Within DFT (PBEsol), the (100) face of tetragonal MgZn$_4$S$_5$ in I$\bar{4}$ (17.1 Å thick film) is found to have an electron affinity of 4.5 eV.
monoclinic TiMo$_5$ in P2/m was studied in MACE-MPA-0 (machine-learned potential), where its volume equals 16 Å³ per atom.
rhombohedral calcium hafnium sulfide in R32 was studied in DFT (PBE), where its formation energy equals -1.7 eV per atom.
Within PET-OMat-S (machine-learned potential), monoclinic Mg$_3$Hg$_3$Se$_5$S in Cm is found to have a volume of 28 Å³ per atom.
Within PET-OMAD-S (machine-learned potential), orthorhombic TiSnS$_4$ in Imma (remark: without LO-TO splitting) is found to have a highest zone-center phonon frequency of 348 cm⁻¹.
Within SCAN, a two-dimensional crystal of hexagonal Ga$_2$TeSe in P6$_3$mc (layer number N = 1) (remark: doubtful) is found to have an electron affinity of 4.0 eV.
The (11-20) surface of SnGe4C in P3m1 (5.9 Å film) was studied in PET-MAD-S 1.6 (machine-learned potential), where its surface energy equals 0.4 J/m².
Within DFT (PBE), Sc2AlGaO6 in Cm (remark: doubtful: it includes the strain energy of another functional's geometry) is found to have an energy of mixing from ScAlO3 and ScGaO3 in the C2/m structure of 8.494 meV/atom.